First-principles data

[rev-vdW-DF2] Co(acac) adsorbed on Si-terminated CoSi2(111), acac: acetylacetonate: shortest bond from adsorbate Co to surface Si = 2.35 Å, shortest bond from adsorbate Co to surface Co = 2.64 Å, shortest bond from adsorbate C to surface Si = 2.42 Å, shortest bond from adsorbate O to surface Si = 1.71 Å, longest Co-C bond length within the adsorbate = 2.12 Å, longest C-C bond length within the adsorbate = 1.50 Å